[12̄10](101̄5) symmetric tilt GB (tilt axis, then GB plane) in hcp Zr by r2SCAN meta-GGA -> shortest Zr-Zr distance 2.76 Å